Simulation summary

r2SCAN+U predicts that Mn₂Ge₃O₈ (P4₃32, cubic) (temperature: 300) has a relative weight of four-phonon processes in the scattering of heat-conducting phonons at 300 K (r2SCAN+U Boltzmann transport) of 3.1 % and a phonon mean free path at 50% cumulative lattice thermal conductivity at 300 K (BTE, r2SCAN+U) of 96.9 nm.
r2SCAN+rVV10 predicts that Cu₄BaS₄ (I4/m, tetragonal) has a calculated density of 5.16 g cm⁻³, an energy relative to the most stable decomposition products of 15 meV/atom, a cohesive energy of 4.22 eV atom⁻¹ and a DOS at the Fermi level of 0.52 per eV per atom.
r2SCAN+rVV10 gives Sc2SeS2 (Fddd) (temperature: 300) a maximum directional lattice thermal conductivity at 300 K from the Boltzmann transport equation with r2SCAN of 6.16 W/(m K), a κL (avg., isotopically pure, 300 K, r2SCAN-BTE) of 5.79 W/(m K), a four-phonon scattering rate of heat-carrying phonons normalized to their total rate at 300 K (Boltzmann equation, r2SCAN functional) of 3.8 %, a Λ at κ_cum/κL = 0.5 (r2SCAN phonon BTE, 300 K) of 69.7 nm, a phononic thermal conductivity κph parallel to the crystallographic a axis at 300 K from the BTE at the r2SCAN level of 6.16 W/(m K) and a κL along b at 300 K (r2SCAN, phonon BTE) of 5.57 W/(m K).
r2SCAN predicts that Pb₃La₉C₂ (P-3m1, trigonal) has a formation enthalpy of -0.56 eV atom⁻¹.